DFT results

MgNi4Sc5 (No. 123)
functional: MACE-MPA-0 (machine-learned potential)
lowest Γ-point phonon frequency excluding acoustic modes (imaginary reported as negative): 53.53 cm^-1